DFT results

Crystal  System  Method  Shortest tantalum-tungsten distance [angstrom]  q_Bader(Ta solute) [e]  Grain boundary expansion relative to the clean boundary, measured along the boundary normal [angstrom]
Ta at the Σ3 (111) symmetric tilt boundary about [1-10] in bcc W  taking the place of tungsten atoms, 1.44 solute atoms per square nanometre  r2SCAN  2.89  1.00  0.04